Calculated properties

r2SCAN, against HSE06's band edges gives a copper-on-zinc substitution in zincite (ZnO) a donor energy level below the bottom of the conduction band of 1.57 eV and a depth ΔE of the deepest defect level from the closer of E_c and E_v of 0.95 eV.
a hydrogen-like model (on r2SCAN+rVV10's band mass) predicts that an interstitial lithium atom in Ga2BiP (I-42d) (remark: a hydrogen-like estimate) has a donor energy level below the bottom of the conduction band of 0.00 eV and a depth ΔE of the deepest defect level from the closer of E_c and E_v of 0.00 eV.
r2SCAN, against HSE06's band edges gives an interstitial bromine atom in Zr3SnO8 (P-43m) a donor energy level below the bottom of the conduction band of 3.03 eV.
a hydrogen-like model (on r2SCAN+rVV10's band mass) gives an interstitial beryllium atom in MgHg2S3 (Imm2) (remark: a hydrogen-like estimate) a donor energy level below the bottom of the conduction band of 0.01 eV and a depth ΔE of the deepest defect level from the closer of E_c and E_v of 0.04 eV.
r2SCAN, against HSE06's band edges gives an interstitial zinc atom in SrCa2O3 (P-3m1) a donor energy level below the bottom of the conduction band of 0.53 eV and a depth ΔE of the deepest defect level from the closer of E_c and E_v of 0.53 eV.
a hydrogen-like model (on r2SCAN's band mass) gives interstitial Li in Ga8SbAs7 (F-43m) (remark: a hydrogen-like estimate) a donor energy level below the bottom of the conduction band of 0.01 eV and a depth ΔE of the deepest defect level from the closer of E_c and E_v of 0.01 eV.
r2SCAN, against HSE06's band edges predicts that an antimony-on-sulfur substitution in ordered Mg0.75Cd0.25S (P-43m) has a donor energy level below the bottom of the conduction band of 2.38 eV, an acceptor level position above E_v of 2.24 eV, a depth ΔE of the deepest defect level from the closer of E_c and E_v of 1.53 eV, a defect PL peak position of 1.74 eV and a classical capture barrier height in the configuration coordinate diagram of 1.49 eV.
a hydrogen-like model (on r2SCAN+rVV10's band mass) predicts that interstitial Mg in HgCd3S4 (P-43m) (remark: a hydrogen-like estimate) has a donor energy level below the bottom of the conduction band of 0.01 eV and a depth ΔE of the deepest defect level from the closer of E_c and E_v of 0.06 eV.
r2SCAN, against HSE06's band edges predicts that an interstitial hydrogen atom in ordered CuAlSe1.5S0.5 (C2) has a donor energy level below the bottom of the conduction band of 1.48 eV, a depth ΔE of the deepest defect level from the closer of E_c and E_v of 0.98 eV, an acceptor level position above E_v of 0.98 eV and an E_f(H_i⁺, E_F = E_VBM) of 1.00 eV.
r2SCAN, against HSE06's band edges gives an interstitial nickel atom in BiScO3 (C2/c) a donor energy level below the bottom of the conduction band of 0.78 eV, an acceptor level position above E_v of 3.40 eV and a depth ΔE of the deepest defect level from the closer of E_c and E_v of 1.84 eV.
r2SCAN, against HSE06's band edges predicts that an interstitial chlorine atom in ordered Cd0.5Zn0.5GeP2 (I-4) has a donor energy level below the bottom of the conduction band of 0.53 eV and a depth ΔE of the deepest defect level from the closer of E_c and E_v of 0.53 eV.
r2SCAN, against HSE06's band edges predicts that an interstitial silicon atom in BaSn3O4 (P-62c) has a donor energy level below the bottom of the conduction band of 0.73 eV, an acceptor level position above E_v of 2.31 eV and a depth ΔE of the deepest defect level from the closer of E_c and E_v of 1.24 eV.
r2SCAN, against HSE06's band edges predicts that interstitial Cl in Mg5ZnN4 (Pmmn) has a donor energy level below the bottom of the conduction band of 0.75 eV and a depth ΔE of the deepest defect level from the closer of E_c and E_v of 0.75 eV.
r2SCAN, against HSE06's band edges predicts that an interstitial palladium atom in ordered MgSn0.5Ge0.5N2 (Pmn2_1) has a donor energy level below the bottom of the conduction band of 1.10 eV and a depth ΔE of the deepest defect level from the closer of E_c and E_v of 1.10 eV.
a hydrogen-like model (on r2SCAN+rVV10's band mass) gives interstitial Ag in Bi4As2Se3 (P-3m1) (remark: a hydrogen-like estimate) a donor energy level below the bottom of the conduction band of 0.00 eV and a depth ΔE of the deepest defect level from the closer of E_c and E_v of 0.00 eV.
r2SCAN+rVV10, against HSE06's band edges predicts that an interstitial fluorine atom in AuO (C2/m) (remark: relaxed again to an a axis 7% shorter than its try's) has a donor energy level below the bottom of the conduction band of 0.19 eV, an acceptor level position above E_v of 0.67 eV and a depth ΔE of the deepest defect level from the closer of E_c and E_v of 0.19 eV.
r2SCAN+rVV10, against HSE06's band edges gives an interstitial zinc atom in MgBeSn2As4 (I-4) a donor energy level below the bottom of the conduction band of 0.40 eV and a depth ΔE of the deepest defect level from the closer of E_c and E_v of 0.40 eV.
r2SCAN, against HSE06's band edges predicts that a molybdenum-on-tantalum substitution in Ba2Ta2O7 (Cmcm) has a donor energy level below the bottom of the conduction band of 1.64 eV, an acceptor level position above E_v of 3.07 eV and a depth ΔE of the deepest defect level from the closer of E_c and E_v of 1.64 eV.
r2SCAN, against HSE06's band edges gives a manganese-on-gallium substitution in ordered In0.25Ga0.75N (Cm) a donor energy level below the bottom of the conduction band of 1.24 eV, a deepest-level depth for Mn of 0.94 eV and an acceptor level position above E_v of 1.74 eV.
r2SCAN, against HSE06's band edges predicts that an interstitial chlorine atom in pseudowollastonite-type SrSiO3 has a donor energy level below the bottom of the conduction band of 5.27 eV, an acceptor level position above E_v of 1.73 eV and a depth ΔE of the deepest defect level from the closer of E_c and E_v of 1.73 eV.
a hydrogen-like model (on r2SCAN+rVV10's band mass) gives an interstitial phosphorus atom in Bi4SiSe7 (P-3m1) (remark: a hydrogen-like estimate) a donor energy level below the bottom of the conduction band of 0.00 eV.
r2SCAN, against HSE06's band edges gives interstitial S in Lu2Mo4O15 (P21/c) a donor energy level below the bottom of the conduction band of 2.45 eV, an acceptor level position above E_v of 3.80 eV and a depth ΔE of the deepest defect level from the closer of E_c and E_v of 2.32 eV.
r2SCAN, against HSE06's band edges gives a cobalt-on-germanium substitution in K2NiF4-type Ca2GeO4 a donor energy level below the bottom of the conduction band of 4.27 eV, an acceptor level position above E_v of 1.69 eV and a depth ΔE of the deepest defect level from the closer of E_c and E_v of 1.69 eV.
a hydrogen-like model (on r2SCAN's band mass) predicts that interstitial H in Cu2CdSnSe2S2 (C2) (remark: a hydrogen-like estimate) has a donor energy level below the bottom of the conduction band of 0.01 eV and a depth ΔE of the deepest defect level from the closer of E_c and E_v of 0.01 eV.
r2SCAN, against HSE06's band edges predicts that Be on B's site in B (Pnnm) has a donor energy level below the bottom of the conduction band of 1.48 eV, a depth ΔE of the deepest defect level from the closer of E_c and E_v of 0.99 eV and a dopant acceptor ionisation energy from the valence-band edge of 1.23 eV.
r2SCAN, against HSE06's band edges predicts that Li on Zn's site in ZnInGaO4 (R3m) has a donor energy level below the bottom of the conduction band of 2.45 eV, a depth ΔE of the deepest defect level from the closer of E_c and E_v of 0.82 eV, an acceptor level position above E_v of 0.82 eV, a classical capture barrier height in the configuration coordinate diagram of 0.53 eV and an acceptor-related emission peak energy of 1.34 eV.
a hydrogen-like model (on r2SCAN's band mass) predicts that an interstitial gold atom in MgGa2GeN4 (I-42m) (remark: a hydrogen-like estimate) has a donor energy level below the bottom of the conduction band of 0.03 eV.
r2SCAN, against HSE06's band edges gives an interstitial silver atom in antifluorite Mg2Si a donor energy level below the bottom of the conduction band of 0.05 eV and a depth ΔE of the deepest defect level from the closer of E_c and E_v of 0.05 eV.
r2SCAN, against HSE06's band edges predicts that an antimony-on-sulfur substitution in ordered AgAlSe1.5S0.5 (C2) has a donor energy level below the bottom of the conduction band of 1.90 eV, an acceptor level position above E_v of 1.62 eV and a depth ΔE of the deepest defect level from the closer of E_c and E_v of 0.88 eV.
r2SCAN, against HSE06's band edges predicts that an interstitial hydrogen atom in cubic BaZrO3 has a donor energy level below the bottom of the conduction band of 0.79 eV, an acceptor level position above E_v of 3.89 eV, a depth ΔE of the deepest defect level from the closer of E_c and E_v of 0.79 eV and a ΔE_form(H_i, q = +1, E_F = E_VBM) for a H2 gas reservoir of -1.44 eV.
a hydrogen-like model (on r2SCAN's band mass) predicts that an interstitial gold atom in monoclinic PdSe2 (remark: a hydrogen-like estimate) has a donor energy level below the bottom of the conduction band of 0.01 eV and a depth ΔE of the deepest defect level from the closer of E_c and E_v of 0.01 eV.
r2SCAN, against HSE06's band edges gives interstitial Au in HfO2 (Pca21) a donor energy level below the bottom of the conduction band of 2.80 eV, an acceptor level position above E_v of 3.28 eV and a depth ΔE of the deepest defect level from the closer of E_c and E_v of 2.80 eV.